Task: estimate the DFT (r2SCAN) result for PbTi2GeW2O12 (space group Pc).
Answer: net spin moment 0.0 Bohr magnetons per atom

Task: estimate the r2SCAN+U result for Cu3BO3 (space group R-3c).
Answer: net spin moment 0.0 Bohr magnetons per atom